r2SCAN predicts that HgBe3Se4 (space group I-42m) has a high-frequency dielectric constant ε$_{∞}$ (r2SCAN) of 6.67. When SiC (α) is measured, the electronic permittivity is 6.7 (from n squared). r2SCAN gives SiC (space group R-3m) a high-frequency dielectric constant ε$_{∞}$ (r2SCAN) of 6.79. r2SCAN predicts that Cu$_{4}$HfTe$_{4}$ (space group No. 121) has a high-frequency dielectric constant ε$_{∞}$ (r2SCAN) of 9.80. r2SCAN predicts that Pb$_{3}$Zr$_{2}$TiO$_{12}$ (space group No. 13) has a high-frequency dielectric constant ε$_{∞}$ (r2SCAN) of 5.78.